First-principles data

When BeZn3Se3S (R3m) is calculated with DFT (r2SCAN), the polycrystalline shear wave velocity is 2.748 km/s and the Debye temperature derived from elastic moduli is 333.5 K.

When Cu2IrRh3Sc6 (Cm) is calculated with SevenNet-0 (machine-learned potential), the polycrystalline shear wave velocity is 1.674 km/s and the Debye temperature derived from elastic moduli is 219.5 K.

When SiGeC3 (Cm) is calculated with MACE-MPA-0 (machine-learned potential), the polycrystalline shear wave velocity is 5.005 km/s and the Debye temperature derived from elastic moduli is 756.7 K.

We ran PET-OMat-S (machine-learned potential) on Ga4Al2PBi4Sb (P1) and found that its polycrystalline shear wave velocity is 1.979 km/s and its Debye temperature derived from elastic moduli is 209.3 K.

When AgAu5Ga8Sr2 (I4mm) is calculated with MACE-MPA-0 (machine-learned potential), the polycrystalline shear wave velocity is 1.312 km/s and the Debye temperature derived from elastic moduli is 158.7 K.

We ran DFT (PBEsol) on FFrO2Se (P2_1/m) and found that its polycrystalline shear wave velocity is 1.085 km/s and its Debye temperature derived from elastic moduli is 124.7 K.

We ran PET-OMat-S (machine-learned potential) on ordered BaMnAl2.5In0.5 (I4/mmm) and found that its polycrystalline shear wave velocity is 3.069 km/s and its Debye temperature derived from elastic moduli is 356.4 K.

When In3P2As (C2) is calculated with DFT (PBEsol), the polycrystalline shear wave velocity is 2.445 km/s and the Debye temperature derived from elastic moduli is 273.2 K.

We ran MACE-MPA-0 (machine-learned potential) on Ag12Au4FeMn (P-1) and found that its polycrystalline shear wave velocity is 1.513 km/s and its Debye temperature derived from elastic moduli is 195.2 K.

When ordered La2YP0.5Sb2.5 (P-1) is calculated with PET-OMat-S (machine-learned potential), the polycrystalline shear wave velocity is 2.221 km/s and the Debye temperature derived from elastic moduli is 231.9 K.

When ordered Hf0.25Zr0.75PdGe (Pm) is calculated with PET-OMat-S+D3(BJ) (machine-learned potential), the polycrystalline shear wave velocity is 2.847 km/s and the Debye temperature derived from elastic moduli is 369.7 K.

We ran DFT (PBEsol) on ordered CsKTe0.5Se0.5 (Imma) and found that its polycrystalline shear wave velocity is 1.237 km/s, its Debye temperature derived from elastic moduli is 118.9 K and its hole effective mass (harmonic mean over directions) is 1.338 m0.